Calculated properties

| Compound | Case | Theory | Number of surviving interstitials, off-site atoms and antisites | Like-atom replacement count | Final PKA displacement [angstrom] |
|---|---|---|---|---|---|
| Al2O3 | knocked-on aluminum atom, corundum structure, bonded to 6 O, 190-atom cell at 0 K, kicked about 3° off [000-1], 61° from pointing at a bonded neighbour, on a line that passes 0.2 Å from the Al atom 3.8 Å ahead, one trajectory after a recoil of 15.7 eV | r2SCAN molecular dynamics | 1 | 0.00 | 0.0 |